Computed values

amorphous InGaZnO4 (cooled at 3 K/ps), Ga atom (bonded to 4 O; 3.71 Å from the defect) at interstitial H (charge -1; as H on metal; nearest metals Zn at 1.6 Å, Zn at 1.8 Å, Ga at 3.0 Å, Zn at 3.4 Å and Zn at 3.4 Å) by r2SCAN (remark: such values missed their lab check; a learned potential made the glass; usually not the lowest form at this charge; includes a lasting rearrangement of the glass) => ⁷¹Ga quadrupole coupling constant (C_Q) 8.8 MHz, EFG tensor asymmetry 0.24
hydroxylated α-cristobalite SiO2(101) (single silanols, 4.9 OH/nm²), C atom (in C2H8NSi; bonded to 3 H and N; one of 2 alike) of the adsorbed product of the step O-SiH(NMe2)2* → O-SiH2(NMe2)* + MeN=CH2 (earlier: SiH(NMe2)3 binds at O-H and loses NMe2 as HNMe2), surface concentration Γ = 0.61 nm⁻² by HSE06 ΔSCF on r2SCAN+rVV10 geometries (remark: not checked against measurements; the product may have lower forms) => C 1s BE shift relative to C coordinated to 3 H and one N in tris(dimethylamino)silane (TDMAS) vapor 0.30 eV